| compound | theory | remark | result |
|---|---|---|---|
| gas-phase ligand exchange Ni(CH2CHCH2)Cp + Zn(C2H5)2 → Ni(C2H5)Cp + Zn(CH2CHCH2)(C2H5) | PBE0-D3(BJ)//ωB97X-D3(BJ) | not checked against measurements | reaction enthalpy at 298 K 97.0 kJ/mol |
| the gas-phase ligand exchange Mo(CH2CHCH2)Cp(CO)2 + AlH3 → MoHCp(CO)2 + AlH2(CH2CHCH2) | PBE0-D3(BJ)//ωB97X-D3(BJ) | not checked against measurements | reaction enthalpy at 298 K 122.7 kJ/mol |
| gas-phase reaction CH3CH(OH)CH2NCH2 → CH3CHOH + CH2NCH2 | r²SCAN+rVV10//PBE0-D3(BJ) | not checked against measurements | reaction enthalpy at 298 K 272.7 kJ/mol |
| gas-phase reaction cyclo[C(CH(CH3)2)CH2CH2C(CH3)CHCH] → cyclo[C(CH(CH3)2)CHCH2C(CH3)CHCH] + H | RPBE//PBE0-D3(BJ) | not checked against measurements | reaction enthalpy at 298 K 280.7 kJ/mol |
| gas-phase reaction Si(CH3)3(OC(CF3)(CHC(CF3)(O))) → Si(CH3)(OC(CF3)(CHC(CF3)(O))) + C2H6 | r²SCAN-D4//PBE0-D3(BJ) | not checked against measurements; a ground state's spin is unsure | reaction enthalpy at 298 K 186.6 kJ/mol |
| gas-phase reaction SiH2(NHtBu)2 → SiH(NHtBu) + tBuNH2 | PBE0-D3(BJ) | not checked against measurements | reaction enthalpy at 298 K 211.9 kJ/mol; reaction entropy at 298 K and 1 bar 180 J/(mol K) |
| gas-phase reaction Ir(EtCp)(CO)2 → Ir(CO)2 + EtCp | optB88-vdW//PBE0-D3(BJ) | not checked against measurements; spin-orbit coupling is treated only roughly | reaction enthalpy at 298 K 362.9 kJ/mol |
| gas-phase reaction Al(CH3CH(CH2)CH3)2F → Al(CH3CH(CH2)CH3)(CH3)F + CH3CHCH2 | ωB97M(2)//PBE0-D3(BJ) | not checked against measurements | reaction enthalpy at 298 K 79.3 kJ/mol |